Simulation summary

Task: estimate the LAK on r²SCAN geometries result for an O atom (bonded to 2 Ga and 2 Zn; to 2 Ga and 1 Zn without the defect; 3.85 Å from the defect) at an O vacancy with one H 2.3 Å away (charge -1; as H on metal; the missing O was bonded to 2 Ga and 1 Zn; the metals nearest to the vacant site are Ga at 1.6 Å, Ga at 1.8 Å, Zn at 2.5 Å, Zn at 2.9 Å and Zn at 3.3 Å) in amorphous Ga-Zn oxide (Ga:Zn = 1:5) (remark: such values missed their lab check; a learned potential made the glass; metals trap two of the electrons, and in HSE06 such forms are almost never as stable as charge +1; the sign means little, as η is near 1).
Answer: ¹⁷O quadrupolar coupling constant C_Q 4.39 MHz

Q: What does r²SCAN-D4//ωB97X-D3(BJ) give for the ligand-exchange pathway from WH3(O)Cl + AlH3 to WH4(O) + AlH2Cl in the gas phase (remark: not checked against measurements)?
A: The ΔrH(298 K) is 34.7 kJ/mol.

Task: estimate the r2SCAN result for a Zn atom (bonded to 5 O at 1.94 to 2.43 Å) in In-Zn-O in the amorphous phase (In:Zn at. ratio 1:3) (quenched sample no. 7, free of defects) (remark: such values missed their lab check; a learned potential made the glass).
Answer: nuclear quadrupole coupling constant C_Q of ⁶⁷Zn 27.2 MHz and asymmetry ηQ of the quadrupole coupling tensor 0.65

Task: estimate the PBEsol result for the band of the C-H stretch of CH2 bonded to two C (the lower in wavenumber of 2 such; one mode per cell) at the reacting site after the step Ru(chd)(CO)3 → Ru(chd)(CO)2* + CO (chd = 1,3-cyclohexadiene) on β-Si3N4(0001) surface terminated with 6.0 NH2 and 6.0 NH per nm² (supercell cross-section 1.5 nm²) (remark: the product may have lower forms).
Answer: bond length averaged over the stretching bonds 1.110 Å

Q: What does RPBE//r²SCAN+rVV10 give for the etch step *AlF + *O + HF(g) + HF(g) → *AlF-F + *O-H + HF(g) (HF splitting its H-F bond over AlF and O, with a second HF as the proton's relay) on a-Al2O3 (7.2 F/nm²) (site with one Al atom bonded in the initial state to F at 1.78 Å and to O at 1.80, 1.88, 1.88 and 1.88 Å, surface supercell of 1.11 nm²) (remark: not checked against measurements; one patch of a glass that a learned potential made; one site of one small amorphous model; other bonds change too; the surface is metastable, as it has a lower form)?
A: The ΔE on going from isolated reactants to isolated products at the preferred site among those tested is -1.26 eV.

Q: What does r2SCAN give for an O atom (bonded to 1 Ga and 2 Zn; to 2 Ga and 2 Zn without the defect; 2.06 Å from the defect) at an O vacancy holding one H (charge +1; as H on metal; the missing O was bonded to 1 Ga and 3 Zn; nearest metals Ga at 1.8 Å, Zn at 2.3 Å, Zn at 2.4 Å, Zn at 2.5 Å and Zn at 3.6 Å) in Ga-Zn-O in the amorphous phase (Ga:Zn at. ratio 1:2) (remark: such values missed their lab check; a learned potential made the glass)?
A: The ¹⁷O quadrupolar coupling constant C_Q is 5.30 MHz and the asymmetry ηQ of the quadrupole coupling tensor is 0.71.

Task: estimate the ωB97M-V/SMD//B3LYP-D4 with 12 explicit outer waters plus a DLPNO-CCSD(T) correction found without them result for the reaction of [Ti(PO4)(OH)3(H2O)]²⁻ with H3PO4 in water to give [Ti(HPO4)2(OH)2(H2O)]²⁻ and H2O (ligand, in any protonation state: phosphate) (remark: not checked against measurements, and ωB97M-V/SMD's mean absolute error on binding constants is 2.5 log units).
Answer: common logarithm of the reaction equilibrium constant at 25 °C 7.4

Q: What does TASK give for C_i near the SiO2/4H-SiC(0001) and (000-1) interfaces (structure model 3) (3.6 Å into the 4H-SiC from interface 2, the C face, (000-1), of 4H-SiC against SiO2, bonded to 1 C + 3 Si at charge +2, bonded to 1 C + 3 Si at charge -2) (remark: one site in one model; includes a wider rearrangement of the stack; not converged with the cell's size; its depth differs with its charge; the same calculation in HSE06 missed its lab check)?
A: The Fermi level above the 4H-SiC VBM at which charge states -1 and -2 have equal formation energy is 2.21 eV.

Task: estimate the r2SCAN result for substitutional Zn on Ni sites at the (011) twin boundary of MnP-type NiSi (ground-state solute position, one solute per 0.66 nm² of boundary).
Answer: closest Zn-Si separation at the solute atom 2.45 Å, closest Zn-Ni separation at the solute atom 2.54 Å, Q_Bader(Zn solute) 0.22 e and Voronoi volume VV of solute Zn 13.3 Å^3

Q: What does RPBE give for bcc Mo Σ5 (001) twist grain boundary containing Ar (areal solute density 1/0.99 nm⁻²) (remark: only its sign in r2SCAN was checked against measurements)?
A: The Rice-Wang embrittlement energy per solute atom, signed negative for embrittlers and positive for cohesion enhancers, solute at its lowest-energy site on either fracture surface is -6.95 eV.

Q: What does ωB97M-V/SMD//B3LYP-D4 give for intermediate 2 of Si(NH2)3-NHSiH3 + H2O (Si–N scission, H3PO4-assisted, aqueous, silicon nitride cluster model) (3 further explicit waters, etchant at 1 mol/L, associative path; at this point: adduct)?
A: The Wiberg bond order of the new Si–O bond is 0.69.

Task: estimate the HSE06 result for a W_Ga center in beta-Ga2O3 (charge 0, spin 3/2, on the Ga site with 6 O at a mean 2.00 Å, about Cs symmetry, nucleus: Ga with 4 O at 1.83 to 1.86 Å, 3.36 Å from the atom with the most spin, mean of 2 alike) (remark: the isotropic part lacks core polarization).
Answer: ⁶⁹Ga A-tensor eigenvalue of least magnitude 23.7 MHz, ⁶⁹Ga principal hyperfine coupling constant (second largest in magnitude) 23.8 MHz and largest-magnitude principal value of the ⁶⁹Ga hyperfine tensor 26.4 MHz

Q: What does r²SCAN (VASP) give for substitutional S on the Au site at the (111) intrinsic stacking fault in cubic Au [Fm-3m]?
A: The relaxation volume far from the fault is 3.1 Å^3.

Q: What does HSE06 ΔSCF give for an N atom (bonded to 1 Ge at 1.78 Å and 3 Ga at 2.04 to 2.06 Å; bonded to the added Ge; 1.3 Å into the GaN from the interface at the Ga face (0001) of GaN) at a Ga dangling bond (backed by three N) with Ge in place of the Ga (charge +2; 1.2 Å into the GaN from the interface at the Ga face (0001) of GaN) in a stack of SiO2/GaN (polar faces) (remark: atoms' shifts narrowly missed their lab check; one small model of the interface)?
A: The N 1s CLS vs. the mean BE in the defect-free GaN interior is 1.68 eV.

Q: What does r²SCAN+rVV10 give for the reaction Si-O + HF → Si-F + H-O of one molecule with one Si-O bond in non-crystalline Y2Si2O7 (at one 1.64 Å bond of the attacked SiO4 unit, selected for low transition-state energy, the leaving O bound to 1 Si and 2 Y at 106° and 147° from the bond) (remark: a learned potential made the glass; other bonds change too; the molecule splits at another bond first)?
A: The zero-point energy correction to the reaction energy (relative to the free gas and the empty glass) is 0.11 eV.

Task: estimate the r²SCAN+rVV10 result for the reaction Ta-N + H2 → Ta-H + H-N of one molecule with one Ta-N bond in non-crystalline Ta3N5 (at one 2.01 Å bond picked as typical, with the attacked Ta bonded to 6 N, and the leaving N to 4 Ta at angles of 87°, 94° and 152° to the bond, with the molecule beside it, before it reacts) (remark: a learned potential made the glass).
Answer: attacked-Ta Bader charge 2.51 e, atoms-in-molecules (AIM) net charge of the leaving nitrogen -1.52 e, Bader charge q of the attacking H from the incoming molecule -0.04 e and Bader charge on the transferred H atom 0.00 e

Q: What does HSE06 give for a La_Ca-Na_Ca pair in α-CaF2 (charge-state-specific ground-state geometry) (remark: the supercell may bias an open shell's anisotropy; not checked against measurements)?
A: The lowest eigenvalue of the elastic dipole tensor in charge state +1, with the Fermi level at the VBM (positive for lattice expansion) is 4.1 eV, the middle eigenvalue of the elastic dipole tensor, charge state +1, EF at the valence band maximum (positive for lattice expansion) is 7.9 eV and the most positive principal value of the elastic dipole tensor for charge state +1, Fermi level pinned at the VBM (positive for an expansive defect) is 8.1 eV.

Q: What does RPBE//rev-vdW-DF2 give for the reaction Cu(hfac)2(g) + Si2H6(g) → Cu(s) + 2 SiH3OC(CF3)(CHC(CF3)(O))(g) (hfac: hexafluoroacetylacetonate) (remark: this method missed its lab check, putting depositions too far uphill)?
A: The ΔE_elec of reaction is -1.14 eV, the reaction Gibbs energy at 200 °C with all gaseous species at partial pressures of 1 bar is -1.25 eV, the reaction Gibbs energy at 300 °C with all gaseous species at partial pressures of 1 bar is -1.29 eV and the reaction Gibbs energy at 400 °C with all gaseous species at partial pressures of 1 bar is -1.33 eV.

Task: estimate the ωB97X-D3(BJ) result for the transition state of the gas-phase protolysis Ru(CH3)Cp(CO)2 + HI → Ru(CH3)I(CO)2 + CpH (reaction path with 2S+1 = 1).
Answer: d(Ru–C) of the breaking bond 2.26 Å, Ru–C Mayer BO (bond being broken) 1.74, d(H–I) of the breaking bond 2.22 Å, H–I Mayer BO (bond being broken) 0.38, bond-forming Ru···I distance 3.73 Å and Mayer bond order between the bond-forming Ru and I atoms 0.14

Q: What does HSE06 + one-dimensional multiphonon theory give for an In_Si-Se_Si pair in Si-I (μ_tot(q = +1) = 0 μB, μ_tot(q = 0) = 1 μB) (remark: from an extrapolated curve; other routes probably dominate; such values missed their lab check badly, and real capture can be far faster)?
A: The direct non-radiative multiphonon capture cross-section for electrons at 300 K, defect initially in charge state +1 is 3.7e-15 cm², the direct non-radiative multiphonon capture cross-section for electrons at 150 K, defect initially in charge state +1 is 8.1e-16 cm², the direct non-radiative multiphonon capture cross-section for electrons at 450 K, defect initially in charge state +1 is 8e-15 cm², the electron capture coefficient Cn at 300 K by direct multiphonon capture, initial charge state +1 is 7.7e-08 cm³/s and the activation energy of the electron capture cross-section near 300 K, charge state +1 is 0.06 eV.

Task: estimate the PBEsol + SOC + Landauer transport result for Mo at the Σ3 (112)[1-10] symmetric tilt grain boundary in fcc Ir (substituting for Ir, 5.52 solute atoms per nm²) (remark: the same calculation in r2SCAN missed its lab check on pure metals' clean boundaries; the solute hardly binds there; the solute's site lies off the boundary plane; may not be converged).
Answer: ΔγGB (specific resistance change from the clean GB) 0.223 fΩ m², areal resistance 0.824 fΩ m², mean probability of electron backscattering at the interface 61.1 % and Landauer conductance per unit area 0.7410 ×10¹⁵ S/m²

Q: What does r2SCAN give for a Ga atom (bonded to 4 O; 3.84 Å from the defect) at an O vacancy with one H 3.4 Å away (charge +1; as H on metal; the missing O was bonded to 1 In and 3 Ga; the metals nearest to the vacant site are Ga at 1.8 Å, Ga at 2.0 Å, Ga at 2.2 Å, In at 2.7 Å and Ga at 3.3 Å) in In-Ga-O in the amorphous phase (In:Ga at. ratio 1:2) (remark: not checked against measurements; a learned potential made the glass; without the cell's charged background, about 0.2 eV higher per unit of positive charge; with the core hole its sign may differ)?
A: The Ga 1s binding energy shift without final-state effects, relative to the Ga average in the defect-free film is 0.11 eV and the initial-state Ga 1s core-level binding energy shift relative to the same atom in the defect-free structure is 0.02 eV.

Task: estimate the ωB97M-V//ωB97X-D3(BJ) result for the reactant complex of the gas-phase abstraction Pt(acac)2 + O → Pt(CH3C(O)CHC(CH2)O)(acac) + OH (triplet; acac: acetylacetonate) (remark: not checked against measurements).
Answer: H − H(separated reactants) at 298 K -21.6 kJ/mol

Q: What does RPBE give for Zn_5 cluster on the clean TiN(100) surface (without surface reaction) (remark: the same calculation in r2SCAN+rVV10 missed its lab check; a larger cell may hold a lower, longer shape)?
A: The E(heaped or upright) − E(flat-lying) is 0.04 eV.